First-principles data

Within HSE06 hybrid DFT, substitutional Mn on the Ga site complexed with an interstitial F atom (Mn_Ga–F_i) in wurtzite GaN [P63mc] (charge 0, spin 3/2, about Cs symmetry, nucleus: Ga with 4 N at 1.94 to 1.98 Å, 3.22 Å from the atom with the most spin) (remark: the isotropic part lacks core polarization) is found to have an isotropic ⁶⁹Ga hyperfine coupling a of 23.8 MHz and an axial ⁶⁹Ga hyperfine coupling b (A∥ = a + 2b) of 1.84 MHz.
W on Ga's site in beta-Ga2O3 [C2/m] (charge +1, spin 1, on the Ga site with 6 O at a mean 2.00 Å, about C1 symmetry, nucleus: Ga with 4 O at 1.83 to 1.85 Å, 3.38 Å from the atom with the most spin) was studied in PBEsol on HSE06 geometries (remark: the isotropic part lacks core polarization), where its isotropic ⁶⁹Ga hyperfine coupling a equals 55.3 MHz and its axial ⁶⁹Ga hyperfine coupling b (A∥ = a + 2b) equals 1.54 MHz.